one Ni adatom on pseudomorphic 2 ML Ni/Cu(100) by r2SCAN+rVV10 (remark: this method missed its lab check on metal adatoms; the added element's arrangement is assumed) => adatom adsorption energy, E_ads = E(slab+atom) − E(slab) − E(atom) -4.205 eV
single Si adatom on the Ru(0001) surface by PBEsol (remark: not checked against measurements) => adatom adsorption energy, E_ads = E(slab+atom) − E(slab) − E(atom) -6.010 eV
single Cu adatom on W(110) covered by one pseudomorphic Pt layer by PBEsol (remark: the same calculation in r2SCAN+rVV10 missed its lab check on metal adatoms; the added element's arrangement is assumed) => adatom adsorption energy, E_ads = E(slab+atom) − E(slab) − E(atom) -3.396 eV
single Mo adatom on the Mo_0.75Mg_0.25 surface alloy on Mo(110) (alloyed in the top layer only) by RPBE (remark: the same calculation in r2SCAN+rVV10 missed its lab check on metal adatoms; the added element's arrangement is assumed) => adatom adsorption energy, E_ads = E(slab+atom) − E(slab) − E(atom) -4.809 eV